Computed values

r2SCAN+rVV10 predicts that Tl2Cu8S7 (I-4m2) has a density of 6.35 g/cm3, an energy above the lowest-energy combination of other phases of 2 meV per atom, a cohesive energy of the solid of 3.81 eV atom⁻¹ and a DOS(E_F) of 0.62 per eV per atom.
r2SCAN+D4 gives CdF2·2H2O (C2/m, monoclinic) a density of 3.54 g/cm3 and an energy above the lowest-energy combination of other phases of 17 meV per atom.
r2SCAN gives Eu2SiO4 (Ama2, orthorhombic) a density of 6.47 g/cm3 and a cohesive energy of the solid of 6.10 eV atom⁻¹. As measured, Eu2SiO4 (monoclinic, P21/c) has a density of 6.67 g/cm³ (single crystal, 293 K).
r2SCAN+rVV10 gives Rb4Cu4Br8Cl3 (Cmmm, orthorhombic) a density of 4.41 g/cm3, an energy above the lowest-energy combination of other phases of 13 meV per atom, a cohesive energy of the solid of 3.06 eV atom⁻¹ and a DOS(E_F) of 0.21 per eV per atom.
PBE predicts that Li2(BF4)F (P4_222, tetragonal) has a density of 1.44 g/cm3, an energy above the lowest-energy combination of other phases of 16 meV per atom and a cohesive energy of the solid of 4.86 eV atom⁻¹.
r2SCAN+U gives RbCuF4 (I4/mcm, tetragonal) (without spin polarization) a density of 3.64 g/cm3.
r2SCAN+rVV10 gives NaCaBi (Pnma, orthorhombic) a density of 4.99 g/cm3, an energy above the lowest-energy combination of other phases of -33 meV per atom and a cohesive energy of the solid of 2.80 eV atom⁻¹.
r2SCAN predicts that LiYb2ZnSnSb (P3m1) (no spin) has a density of 7.85 g/cm3, a cohesive energy of the solid of 2.95 eV atom⁻¹ and a DOS(E_F) of 0.35 per eV per atom.